{"compound": "a 5-layer stack of H-MoTe2 in AbA BcB CaC AbA BcB stacking", "system": "sites lettered from the bottom, anions in capitals", "method": "r²SCAN+rVV10", "remark": "not checked against measurements", "vacuum-aligned CBM at fractional position 0.60 along Γ→K (top-side vacuum reference) [eV]": -4.114, "share of the CBM partial charge density in layer 1 from the bottom [%]": 30, "share of the CBM partial charge density in layer 2 from the bottom [%]": 41, "share of the CBM partial charge density in layer 3 from the bottom [%]": 22, "share of the CBM partial charge density in layer 4 from the bottom [%]": 7, "share of the CBM partial charge density in layer 5 from the bottom [%]": 1}
{"compound": "wurtzite Al₀.₆₇Sc₀.₃₃N containing 16.7 at.% gallium relative to total cations", "system": "ε = +3% (biaxial), (0001) film, Al₂₄Sc₁₆Ga₈N₄₈ SQS supercell, collective wurtzite-to-wurtzite inversion via the layered-hexagonal geometry", "method": "r²SCAN+rVV10", "remark": "this method missed its lab check; real films switch at far lower fields", "forward-switching intrinsic E_c, from the steepest gradient of the energy–polarization path [MV/cm]": 12.8, "theoretical intrinsic coercivity from the steepest slope of the polarization-reversal path, backward [MV/cm]": 12.6}
{"compound": "beta-Ga2O3", "space_group": "C2/m", "system": "N on O's site next to a vacancy of O, charge 0, spin 1/2, on the O site with 3 Ga at a mean 1.91 Å and the O site with 4 Ga at a mean 2.01 Å, about Cs symmetry, nucleus: N with 4 Ga at 1.91 to 1.98 Å, part of the defect, 4.16 Å from the atom with the most spin", "method": "DD-PBE0 on HSE06 geometries", "remark": "this charge is never the stable one", "isotropic hyperfine parameter A_iso of ¹⁴N [MHz]": 12.2, "¹⁴N anisotropic hyperfine constant b (A∥ = a + 2b) [MHz]": 1.43, "C_Q(¹⁴N) [MHz]": 1.32, "N↑ − N↓ in the atom's Voronoi cell [electrons]": 0.030}
{"compound": "amorphous In-Ge oxide (In:Ge = 5:1)", "method": "HSE06", "remark": "a learned potential made the glass; not checked against measurements", "In contribution to the valence band maximum [%]": 6, "Ge contribution to the valence band maximum [%]": 0, "O contribution to the valence band maximum [%]": 94}
{"compound": "AlN", "space_group": "P63mc", "system": "wurtzite structure, under a constant hydrostatic tension of 2 GPa, in shear on (0001) along [1-100], other stresses relaxed, stress and strain counted from the hydrostatic state", "method": "r2SCAN", "length of the most stretched Al–N bond at 0% shear strain [Å]": 1.893, "length of the most stretched Al–N bond at 1.4% shear strain [Å]": 1.897, "length of the most stretched Al–N bond at 3.5% shear strain [Å]": 1.902, "length of the most stretched Al–N bond at 7% shear strain [Å]": 1.913, "length of the most stretched Al–N bond at 10.5% shear strain [Å]": 1.925, "length of the most stretched Al–N bond at 14% shear strain [Å]": 1.937}
{"compound": "gaseous MoBr4", "system": "name: molybdenum tetrabromide", "method": "ωB97M-V without VV10//ωB97X-D3(BJ)", "remark": "not checked against measurements", "mean static electronic polarizability volume α′ [Å^3]": 20.2}
{"compound": "shorted FeCAP made of (001)-oriented Pca21 Hf₀.₅Zr₀.₅O₂ and Mo(110) electrodes", "system": "8 cation planes thick, ordered alloy, bcc Mo strained to fit the film, abrupt single-domain model, polarization counted from cubic fluorite, with 1/2 F added for each outermost cation at its top interface, polarized away from the top interface, planes counted from the interface that the polarization points away from", "method": "r²SCAN+rVV10", "remark": "not checked against measurements", "local density of states at the Fermi energy in cation plane 7 [per eV per cation]": 0.0087, "local density of states at the Fermi energy in cation plane 8 [per eV per cation]": 0.15}
{"compound": "bare Ru(0001)", "system": "surface Ru atom (bonded to H and 9 Ru; level with the adsorbate-free surface's top heavy atom; one of 2 alike) beside reacted trisilylamine (split into H6NSi3 (on Ru) and 3 × H (on Ru)), coverage 0.99 per nm²", "method": "r²SCAN+rVV10", "remark": "other products may be lower", "ruthenium–hydrogen bond length [Å]": 1.90, "minimum Ru–Ru bond length [Å]": 2.58, "longest Ru–Ru bond length [Å]": 2.71}
{"compound": "CF₂ClCF₂ + F⁺ dissociation channel of isolated C₂F₅Cl⁺", "system": "parent molecule: chloropentafluoroethane", "method": "ωB97M-V//ωB97X-D3(BJ)", "remark": "not checked against measurements", "0 K dissociation energy [eV]": 10.89}
{"compound": "I elimination from cyclo[CH(SiI₃)CHCHCHCH]* to give cyclo[CH(SiI₂)CHCHCHCH]* + I* on the Si-terminated (112) face of tetragonal MoSi₂", "method": "r²SCAN+rVV10//rev-vdW-DF2", "remark": "not checked against measurements; the surface itself rearranges", "reaction energy with each species adsorbed separately [eV]": -1.44}
{"compound": "H/Si(110) surface, H-covered everywhere but the reaction site", "system": "reaction SiH4(g) → SiH3* + H* (dissociative adsorption; SiH3 goes to the Ge atom and H to the Si atom) at two bonded surface atoms (bare Si and bare Ge), slab model with a 1.25 nm² lateral cell", "method": "RPBE//r²SCAN+rVV10", "remark": "r2SCAN+rVV10 missed its lab check on barriers", "activation barrier from the adsorbed state [eV]": 0.44, "relative energy of the transition state (zero = separated reactants) [eV]": 0.61, "activation energy for the back reaction [eV]": 1.92, "overall energy barrier (largest rise from any state to a later one) [eV]": 0.61}
{"compound": "gas-phase ion-pair formation e⁻ + Mo(OEt) → Mo⁺ + OEt⁻ + e⁻", "method": "ωB97M-V//ωB97X-D3(BJ)", "remark": "not checked against measurements", "thermochemical threshold E_th(0 K) [eV]": 8.36}